{"compound": "Zr2IrCo", "space_group": "#166", "system": "same cell size and shape as Ti2IrCo", "method": "HSE06", "average DOS within approximately ±0.4 eV of the Fermi level [states/eV per atom]": 0.325, "max. atomic spin moment ms [Bohr magnetons]": 1.698}
{"compound": "Fe7Ni3", "space_group": "#12", "method": "EAM (force field)", "volume [Å³/atom]": 11}
{"compound": "SnGeSb4Se8", "system": "two-dimensional crystal", "method": "vdW-DF3-opt2", "remark": "doubtful", "CBM depth below vacuum [eV]": 5.7}
{"compound": "Ba4PbO5", "space_group": "I4/m", "method": "B3LYP+SOC", "theoretical energy band gap [eV]": 3.3}
{"compound": "GaSc2N3", "space_group": "#44", "method": "HSE06", "absorption edge at α = 10 μm⁻¹ [eV]": 4.642, "reflectivity R(λ = 589 nm) [%]": 17.48, "refractive index at 589 nm": 2.437, "extinction coefficient at 589 nm": 0.000, "refractive index at 193 nm": 2.935, "extinction coefficient at 193 nm": 1.725}
{"compound": "NaLi5O6", "space_group": "R32", "method": "SevenNet-0 (machine-learned potential)", "volume [Å³/atom]": 10}
{"compound": "WMn2GaB4", "space_group": "#47", "method": "r2SCAN", "remark": "doubtful", "ΔEf [eV/atom]": -0.2}
{"compound": "Ta4Nb7", "space_group": "#2", "system": "pressure: 3 GPa", "method": "PET-OMat-S (machine-learned potential)", "volume [Å³/atom]": 18}
{"compound": "K2CdTiO4", "space_group": "#82", "method": "HSE06", "remark": "doubtful: it relaxed to a cell whose proportions differ from the given one's by over 8%", "theoretical minimum direct energy gap [eV]": 4.822, "arithmetic mean of the Voigt and Reuss shear moduli [GPa]": 15.20, "Hill Young's modulus EH [GPa]": 41.23, "elastic stiffness coefficient c11 [GPa]": 96.78, "elastic stiffness coefficient c12 [GPa]": 34.27, "elastic stiffness coefficient c13 [GPa]": 46.65}
{"compound": "ZrCd2Sb", "space_group": "#119", "method": "MS-PBEl", "average DOS within approximately ±0.2 eV of the Fermi level [states/eV per atom]": 0.477, "mean carrier speed at the Fermi energy [10⁵ m/s]": 4.583}
{"compound": "4H-GeC", "space_group": "#186", "system": "uniaxial [0001] strain of -4.5%, laterally clamped", "method": "r2SCAN", "lowest q = 0 optical phonon frequency ν_opt (minus sign if imaginary) [cm⁻¹]": 122.5, "orientationally averaged electronic relative permittivity εr,∞": 7.360, "zero-frequency electronic refractive index (directional average)": 2.713, "refractive index difference ne − no": -0.059}
{"compound": "CuSn3O4", "space_group": "#99", "method": "LDA", "average DOS within approximately ±0.2 eV of the Fermi level [states/eV per atom]": 0.218}